Simulation summary

H-covered AlN(0001)-2×2 with N adatoms, neutral Ga atom on Al's site, simulation box cross-sectional area: 1.00 nm2 by RPBE//r²SCAN+rVV10 (remark: r2SCAN+rVV10 missed its lab check) -> segregation energy from the fifth atomic layer to the top atomic layer (a covered site) (negative if favourable) -0.40 eV, segregation energy from the fifth atomic layer to the top atomic layer (a site that bears an adatom) (negative if favourable) -0.23 eV, segregation energy from the fifth atomic layer to the third atomic layer (negative if favourable) -0.28 eV
the reaction Al(CH3)3* → Al(CH3)2* + CH3* on Al-terminated RuAl(100) precovered with 2.5 acac per nm², 1.61 nm² cell, acac: acetylacetonate by rev-vdW-DF2 -> r(Al···C) of the scissile bond in the transition structure 3.74 Å, TS imaginary mode frequency with a frozen slab (absolute value) 89 cm⁻¹, ZPE correction to the forward barrier 0.02 eV
t-HfO2 (112) slab in vacuum (P42/nmc, 8 cation layers), HF adsorbed on both surfaces at 3 per 36 Å² each, indexed to lattice parameters 3.6, 3.6 and 5.2 Å by one-shot HSE06 on r²SCAN+rVV10 orbitals and geometries (remark: not checked against measurements; it may have no barrier to the lower form; sensitive to the arrangement of H; only metastable) -> ionisation potential shift relative to the clean slab (measured from the bulk valence band maximum, averaged over the two faces) 1.67 eV
4H-SiC with SiO2 films on its polar faces, Si atom (bonded to 4 O at 1.61 to 1.65 Å; 1.5 Å into the amorphous SiO2 from the interface at the C face (000-1) of 4H-SiC) in a stack by r²SCAN ΔSCF on HSE06 geometries (remark: atoms' shifts narrowly missed their lab check; one small model of the interface; the frozen core made Si's shifts 12% too large in test molecules; includes this model's interface dipole) -> Si 2p core-electron binding energy shift (ΔCEBE), with the 4H-SiC interior average set to zero 2.31 eV
a-SrTiO3, reaction Ti-O + H2O → Ti-OH + H-O of one molecule with one Ti-O bond, at one 1.87 Å bond picked as typical, with the attacked Ti bonded to 4 O, and the leaving O to 2 Ti and 2 Sr at angles of 89°, 91° and 136° to the bond, in the product by r²SCAN+rVV10 (remark: a learned potential made the glass; other bonds change too) -> Bader effective charge of the Ti being attacked 2.17 e, Bader charge on the leaving O atom -1.32 e, QTAIM charge of the molecule's O atom -1.36 e, QTAIM charge of the transferred H atom 0.62 e
monoclinic (P21/c) HfO2 with Ca on 6.25% of the cation sites and compensating vacancies on 3.12% of the O sites, clamped to the polar phase's (111) plane at +2% biaxial strain, in its own lowest orientation, one quasi-random Hf30Ca2O62 cell by r²SCAN (remark: not checked against measurements) -> pseudocubic lattice parameter, shortest axis 4.986 Å, pseudocubic lattice parameter bpc, with apc ≤ bpc ≤ cpc 5.147 Å, longest edge of the pseudocubic cell 5.305 Å
atomic P on the Al-terminated θ-CuAl2(001) surface, 1.4 P atoms/nm², most stable site by r²SCAN+rVV10 on rescaled rev-vdW-DF2 geometries (remark: the same calculation in rev-vdW-DF2 missed its lab check on pure metals) -> P adsorbate formation energy relative to PH3(g) less 3/2 H2(g) (negative means exothermic) -1.50 eV
the reaction CH2CH* → C2H2* + H* on Si-terminated Mo3Si(110) by harmonic transition-state theory on RPBE//rev-vdW-DF2 -> log10 k_fwd (s⁻¹) at 200 °C 5.8, log10 k_fwd (s⁻¹) at 300 °C 7.1, log10 k_fwd (s⁻¹) at 400 °C 8.0, log10 of the reverse rate coefficient in s⁻¹ per surface site at 300 °C, for unit coverages of the reacting species 10.3
In-Ga-Zn oxide (amorphous, 2:1:1 metal atomic ratio), Zn atom (bonded to 4 O; 3.77 Å from the defect) at an O vacancy holding one H (charge +1; as H on metal; the missing O was bonded to 2 In and 1 Ga; nearest metals In at 2.1 Å, In at 2.4 Å, Zn at 2.6 Å, Ga at 2.7 Å and Zn at 3.1 Å) by r²SCAN (remark: not checked against measurements; a learned potential made the glass; without the cell's charged background, about 0.2 eV higher per unit of positive charge; with the core hole its sign may differ) -> initial-state Zn 1s core-level binding energy shift relative to the Zn average in the defect-free film -0.07 eV, Zn 1s binding energy shift without final-state effects, relative to the same atom in the absence of the defect -0.07 eV
the gas-phase dissociative ionization e⁻ + GeH(NH2) → Ge(NH2) + H⁺ + 2 e⁻ by ωB97M-V//ωB97X-D3(BJ) (remark: not checked against measurements) -> thermochemical threshold at 0 K 16.37 eV
the reaction AlH2(acac)* → AlH(acac)* + H* on Al/Co-terminated CoAl(110), acac: acetylacetonate by optB88-vdW//rev-vdW-DF2 (remark: this method puts whole depositions too far uphill) -> energy of reaction with all species adsorbed separately -0.07 eV
NO adsorbed on Ir(111) by rev-vdW-DF2 (remark: this method missed its lab check on binding energies) -> harmonic Gibbs free energy of adsorption at 10 Pa and 200 °C -0.99 eV, harmonic Gibbs free energy of adsorption at 10 Pa and 300 °C -0.74 eV, harmonic Gibbs free energy of adsorption at 10 Pa and 400 °C -0.49 eV
La6Ge3I5 in C2/m, r2SCAN structure, axes b < c < a by LAK + Boltzmann transport with a constant mean free path (remark: not checked against measurements; without dispersion, so weakly bound layers or chains may lie too far apart) -> relative resistivity change in a transverse magnetic field (orbital effect, averaged over three axes, B times mean free path of 100 T nm) 2.9 %, relative resistivity change in a transverse magnetic field (orbital effect, averaged over three axes, B times mean free path of 1000 T nm) 77 %, longitudinal orbital magnetoresistance Δρ/ρ at Bℓ = 100 T nm, averaged over three axes 1.1 %, longitudinal orbital magnetoresistance Δρ/ρ at Bℓ = 1000 T nm, averaged over three axes 13 %
H interstitial in 3:1:1 (In:Ga:Zn) amorphous In-Ga-Zn oxide, site-averaged by DD-PBE0 (remark: a learned potential made the glass; not checked against measurements; some of its traps are shallow in r2SCAN, and may ionise in a larger cell) -> (1+/1-) charge transition level below the CBM -0.61 eV, trap depth below EC of the (+1/-1) level, after any downhill migration hop in each charge state -0.61 eV
amorphous InGaZnO4 of low density (4.75 g/cm³) by r²SCAN (remark: a learned potential made the glass) -> average Bader charge of In 1.93 e, average Bader charge of Ga 1.94 e, average Bader charge of Zn 1.31 e, average Bader charge of O -1.29 e
HfZrO4 in Pc, F on O's site next to interstitial H, polar orthorhombic phase, Hf and Zr in alternate (001) planes, charge -1, spin 1/2, on the O site with 1 Hf and 2 Zr at a mean 2.11 Å, about C1 symmetry, nucleus: Zr with 1 H at 2.04 Å, 6 O at 2.06 to 2.55 Å and 1 F at 2.50 Å, 3.51 Å from the atom with the most spin by HSE (remark: hardly checked against measurements for such a metal; this charge is never the stable one; the orbital term is left out, and may be large; the isotropic part lacks core polarization) -> b(⁹¹Zr) (axial hf coupling, A∥ = a + 2b) -7.33 MHz